1. intermetallic MoIr₂ (010) (Pnma, no. 62): DFT-r2SCAN (remark: on (010), O next to Mo, H to Ir) r2SCAN dissociative adsorption energy of H₂O (adjacent fragments) -1.67 eV
2. B2 VFe (110): DFT-r2SCAN (remark: on (110), nearest to Fe) r2SCAN dissociative adsorption energy of H₂O (adjacent fragments) -2.31 eV
3. La5Sb3 (P63/mcm), (0001) surface: DFT-r2SCAN (remark: on the LaSb side of (0001), nearest to La) r2SCAN dissociative adsorption energy of H₂O (adjacent fragments) -3.71 eV
4. zirconium tantalum nitride ZrTaN (P4/nmm, no. 129), (001) surface plane: DFT-r2SCAN (remark: on (001), O next to Zr, H to N) r2SCAN dissociative adsorption energy of H₂O (adjacent fragments) -0.88 eV
5. titanium iridium germanide TiIrGe (Pnma, no. 62), (210) surface plane: DFT-r2SCAN (remark: on (210), O next to Ti, H to Ir) r2SCAN dissociative adsorption energy of H₂O (adjacent fragments) -1.94 eV
6. NP-LaPtSn (101): DFT-r2SCAN (remark: on (101), O next to La, H to Pt) r2SCAN dissociative adsorption energy of H₂O (adjacent fragments) -1.71 eV
7. hafnium iron nitride Hf₃FeN (Cmcm, no. 63), (130) surface plane: DFT-r2SCAN (remark: on (130), O next to Hf, H to Fe and Hf) r2SCAN dissociative adsorption energy of H₂O (adjacent fragments) -3.56 eV
8. Mn5Ga (Cmmm), (010) surface: DFT-r2SCAN (remark: on the Mn side of (010), next to Mn) r2SCAN dissociative adsorption energy of H₂O (adjacent fragments) -2.02 eV
9. zirconium nitride Zr₈N₇ (C2/m, no. 12), (221) surface plane: DFT-r2SCAN (remark: on (221), next to Zr) r2SCAN dissociative adsorption energy of H₂O (adjacent fragments) -2.54 eV
10. intermetallic TiPdAu₂ (001) (Pmmn, no. 59): DFT-r2SCAN (remark: on (001), O next to Ti, H to Au, Pd and Ti) r2SCAN dissociative adsorption energy of H₂O (adjacent fragments) -0.88 eV
11. hafnium zirconium nitride HfZr₂N (Cmc2₁, no. 36), (001) surface plane: DFT-r2SCAN (remark: on the second side of (001), O next to Hf and Zr, H to N) r2SCAN dissociative adsorption energy of H₂O (adjacent fragments) -3.13 eV
12. hafnium titanium aluminum nitride HfTi₂AlN (Cmcm, no. 63), (130) surface plane: DFT-r2SCAN (remark: on (130), O next to Al and Hf, H to Hf and Ti) r2SCAN dissociative adsorption energy of H₂O (adjacent fragments) -2.67 eV